PBE gives the (11$\bar{2}$0) surface of trigonal HgCdSTe [P3m1] (film 8.7 angstroms in thickness) (remark: doubtful: it includes the strain energy of another functional's geometry) an E$_{surf}$ of 0.06 J m-2.

PW91 predicts that the (010) surface of monoclinic Ti$_2$SiGe [C2/m] (film 5.4 angstroms in thickness) (remark: doubtful: it includes the strain energy of another functional's geometry) has an E$_{surf}$ of 1.53 J m-2.

As measured, the (001) surface of KI (Fm-3m) has a surface energy of 0.139 J/m² ((001) face, extrapolated to 0 K, cleavage or contact angle). PBEsol gives the (001) surface of KI [Fm-3m] (17.5 Å film) an E$_{surf}$ of 0.10 J m-2.

As measured, ZnSe (F-43m) has a surface energy of 0.6 J/m² ((110) face, fracture energy, fracture experiments). r2SCAN predicts that the (10-10) surface of 4H-ZnSe [P63mc] (10.4 Å film) has an E$_{surf}$ of 0.50 J m-2.

PBE predicts that the (100) surface of tetragonal Ni$_2$CaP$_2$ [I4/mmm] (film 5.8 angstroms in thickness) (remark: doubtful: it includes the strain energy of another functional's geometry) has an E$_{surf}$ of 1.17 J m-2.

WC predicts that the (001) surface of CuAuSn [I4/mmm] (6.5 Å film) (remark: doubtful: it includes the strain energy of another functional's geometry) has an E$_{surf}$ of 0.74 J m-2.

PBE gives the (100) surface of orthorhombic PdPtGeSi [Pmn2$_1$] (film 7.1 angstroms in thickness) (remark: doubtful: it includes the strain energy of another functional's geometry) an E$_{surf}$ of 1.39 J m-2.

r2SCAN gives the (100) surface of orthorhombic NiPdGeSi [Pmn2$_1$] (film 5.0 angstroms in thickness) (remark: doubtful: it includes the strain energy of another functional's geometry) an E$_{surf}$ of 1.30 J m-2.